Calculations on La<sub>2</sub>OCl<sub>3</sub> (C2/m) with r2SCAN with spin–orbit coupling yield a valence-band spin splitting of 0.00 meV, a k-linear spin-splitting coefficient of the valence band of 0.00 eV Å, a spin-orbit-induced spin splitting in the conduction band of 0.00 meV and a SOC-induced spin-splitting parameter α (conduction band) of 0.00 eV Å.
Calculations on C<sub>5</sub>H<sub>14</sub>AsNO<sub>4</sub> (P2<sub>1</sub>) with r2SCAN with spin–orbit coupling yield a valence-band spin splitting of 0.00 meV and a spin-orbit-induced spin splitting in the conduction band of 0.00 meV.
With r2SCAN with spin–orbit coupling, we obtain for C<sub>4</sub>H<sub>10</sub>N<sub>10</sub>O<sub>8</sub>P<sub>2</sub>Zn<sub>3</sub> (C2/c) a valence-band spin splitting of 0.00 meV, a k-linear spin-splitting coefficient of the valence band of 0.00 eV Å, a spin-orbit-induced spin splitting in the conduction band of 0.00 meV and a SOC-induced spin-splitting parameter α (conduction band) of 0.00 eV Å.
Calculations on CeOBr<sub>2</sub> (P2<sub>1</sub>/m) with r2SCAN with spin–orbit coupling yield a valence-band spin splitting of 0.00 meV, a k-linear spin-splitting coefficient of the valence band of 0.00 eV Å, a spin-orbit-induced spin splitting in the conduction band of 0.00 meV and a SOC-induced spin-splitting parameter α (conduction band) of 0.00 eV Å.
Calculations on Ce<sub>2</sub>SrPN<sub>5</sub> (I4/mcm) with r2SCAN with spin–orbit coupling yield a valence-band spin splitting of 0.00 meV, a k-linear spin-splitting coefficient of the valence band of 0.00 eV Å, a spin-orbit-induced spin splitting in the conduction band of 0.00 meV and a SOC-induced spin-splitting parameter α (conduction band) of 0.00 eV Å.
With r2SCAN with spin–orbit coupling, we obtain for CaTlNaCl<sub>6</sub> (P-31c) a valence-band spin splitting of 0.00 meV, a k-linear spin-splitting coefficient of the valence band of 0.00 eV Å, a spin-orbit-induced spin splitting in the conduction band of 0.00 meV and a SOC-induced spin-splitting parameter α (conduction band) of 0.00 eV Å.
Calculations on Ba2ZnTeSe5 (Cmc21) with r2SCAN with spin–orbit coupling yield a valence-band spin splitting of 0.00 meV, a spin-orbit-induced spin splitting in the conduction band of 10 meV and a SOC-induced spin-splitting parameter α (conduction band) of 0.06 eV Å.
Calculations on C10H6N4O4 (P21/c) with r2SCAN with spin–orbit coupling yield a valence-band spin splitting of 0.00 meV, a k-linear spin-splitting coefficient of the valence band of 0.00 eV Å, a spin-orbit-induced spin splitting in the conduction band of 0.00 meV and a SOC-induced spin-splitting parameter α (conduction band) of 0.00 eV Å.